Calculated properties

Calculations on a boron atom occupying an aluminum lattice site next to a zirconium atom occupying an aluminum lattice site (B_{Al}–Zr_{Al}) in aluminum nitride (charge -1, spin 1, about Cs symmetry, nucleus: N with 3 Al at 1.83 to 1.85 Å and 1 Zr at 2.40 Å, 2.4 Å from the atom with the most spin) with PBEsol on HSE06 geometries (remark: sensitive to the k-mesh) yield a ¹⁴N Fermi contact hyperfine constant of 3.24 MHz, an axial part b of the ¹⁴N hyperfine interaction (A∥ = a_iso + 2b) of -0.71 MHz, a ¹⁴N NQCC of 0.21 MHz and a spin density integrated over the atom's Voronoi cell of 0.098 electrons.